Task: estimate the r2SCAN result for Ir$_4$WMg$_3$ (P4/mmm).
Answer: interband part of Im ε(ω) at a photon energy of 0.5 eV 72, interband part of Im ε(ω) at a photon energy of 0.75 eV 52, interband part of Im ε(ω) at a photon energy of 1 eV 31, interband part of Im ε(ω) at a photon energy of 1.25 eV 27, interband part of Im ε(ω) at a photon energy of 1.5 eV 28 and interband part of Im ε(ω) at a photon energy of 2 eV 22

Task: estimate the r2SCAN result for PbHClF2 (P21/m).
Answer: valence-band separation E$_{v1}$ − E$_{v2}$ 0.00 eV

Task: estimate the r2SCAN+U result for U$_4$BaO$_{10}$ (I4/mmm).
Answer: spontaneous magnetization 0.33 T and spin polarization at the Fermi level 100 %

Q: What does r2SCAN give for Al$_4$Ir$_3$Fe (P4/mmm)?
A: The volume is 12.9 Å³ per atom.

Task: estimate the r2SCAN result for RuV$_2$Ge (Ama2) (remark: metallic, and in good metals electrons carry most of the heat).
Answer: ratio of bulk modulus to shear modulus 1.87, longitudinal sound velocity 6.62 km/s, shear-wave speed c$_s$ 3.70 km/s, Debye-averaged speed of sound 4.12 km/s, T$_{Debye}$ 518 K and minimum phonon thermal conductivity 1.4 W/(m K)

Task: estimate the r2SCAN+rVV10 shifted to the HSE06 gap result for Cs3ZnCl5 (I4/mcm, #140).
Answer: long-wavelength index of refraction 1.66, optical dielectric constant 2.74, real part of the complex refractive index at 589 nm 1.68, long-wavelength birefringence 0.001, double refraction for 589 nm light 0.001 and Abbe no. 49

Q: What does r2SCAN+rVV10 give for CeAgI4 (P2/m)?
A: The minimum silver–iodine bond distance d$_{min}$ is 3.03 Å and the minimum cerium–iodine bond distance d$_{min}$ is 3.10 Å.

Task: estimate the r2SCAN + SOC result for Co2Ir (C2/m).
Answer: MAE density 15.7 MJ/m³, magneto-crystalline anisotropy energy E$_{MCA}$ 1.8 meV per magnetic atom, μ₀H_K 26 T, κ (magnetic hardness) 2.91, upper limit of the energy product 465 kJ/m³ and spin magnetization μ₀M 1.53 T

Task: estimate the r2SCAN+rVV10 result for Bi$_2$Ag$_2$Ca (Cmcm).
Answer: optical dielectric constant (real part, 633 nm) -5.1 and dielectric loss factor ε″ at 633 nm wavelength 8.3

Q: What does r2SCAN+rVV10 give for indium(III) sulfide (C2/m)?
A: The density-of-states mass m$_d$* for holes is 3.2 m_e, the effective density of states at the valence band edge at room temperature is 1.5e+20 cm^-3 and the valence-band separation E$_{v1}$ − E$_{v2}$ is 0.51 eV.

Task: estimate the r2SCAN+rVV10 result for NpBe$_2$RbCl$_8$ (R$\bar{3}$).
Answer: energy above the convex hull 57 meV per atom, cohesion energy 4.06 eV per atom, calculated density 3.47 g/cm^3 and formation energy per atom including spin-orbit coupling -2.034 eV per atom

Q: What does r2SCAN give for PuSrBaO$_6$ (P312)?
A: The valence-band separation E$_{v1}$ − E$_{v2}$ is 0.00 eV.